Calculations on a palladium-on-aluminum substitution (Pd_Al) in aluminum nitride (net magnetization 3 μB (q = 0), 2 μB (q = -1)) with HSE06 (remark: such values missed their lab check) yield a luminescence band width at 0 K for capture of an electron by the defect with charge 0 of 0.51 eV and a PL band width W(0 K) for hole capture by the -1 state of 0.48 eV.